Computed values

MgZnSe2 in P-4m2, Pt on Mg's site, an ordered alloy | DD-RSH-CAM | distance between Pt and its nearest neighbor Se in the +2 charge state: 2.41 angstrom | displacement of Pt from the lattice site in charge state +2: 0.04 angstrom | distance between Pt and its nearest neighbor Se in the +1 charge state: 2.47 angstrom | displacement of Pt from the lattice site in charge state +1: 0.01 angstrom | distance between Pt and its nearest neighbor Se in the 0 charge state: 2.49 angstrom | displacement of Pt from the lattice site in charge state 0: 0.19 angstrom
sphalerite ZnSe, Ptᵢ | DD-RSH-CAM | distance between Pt and its nearest neighbor Se in the +2 charge state: 2.56 angstrom | distance between Pt and its nearest neighbor Zn in the 0 charge state: 2.35 angstrom